When Ba-W co-doped m-HfO$_{2}$ (P21/c), 6.25 cat% Ba and 6.25 cat% W (no applied stress, one SQS realization with cell contents Hf$_{28}$Ba$_{2}$W$_{2}$O$_{64}$) is calculated with PBEsol (remark: not checked against measurements), the minimum pseudocubic lattice parameter is 5.170 Å, the second-longest pseudocubic lattice parameter is 5.178 Å and the max(a$_{pc}$, b$_{pc}$, c$_{pc}$) is 5.370 Å.